DFT results

Task: estimate the EAM (force field) result for the (001) surface of Co (Fm-3m) (12.2 Å film).
Answer: specific surface energy 2.47 J m-2
Measurements on Co (Fm-3m) find a mean surface energy of 2.282 J/m² (high temperature, near melting point).

Q: What does SevenNet-0 (machine-learned potential) give for the (001) surface of Ca3NAs (Pnma) (13.3 Å film)?
A: The specific surface energy is 0.60 J m-2.

Q: What does LDA give for HfGeO4(100) surface (Cmmm) (12.9 Å thick film)?
A: The specific surface energy is 1.20 J m-2.

Task: estimate the r²SCAN result for the (100) surface of RuC2 (Pmmn) (3.8 Å film).
Answer: specific surface energy 3.28 J m-2

Q: What does GGA-PBEsol give for MoSi2-type Hf2Cu(001) surface (I4/mmm) (11.0 Å thick film)?
A: The specific surface energy is 2.76 J m-2.

Task: estimate the PBE+D3(BJ) result for the (11-20) surface of SnPbGe2 (P3m1) (6.7 Å film) (remark: doubtful: it includes the strain energy of another functional's geometry).
Answer: specific surface energy 0.62 J m-2

Q: What does GGA-PBEsol give for the (100) surface of Ga5As2Sb3 (Imm2) (4.2 Å film)?
A: The specific surface energy is 0.49 J m-2.

Task: estimate the r²SCAN result for face-centered cubic Ac(110) surface (9.8 Å thick film).
Answer: specific surface energy 0.72 J m-2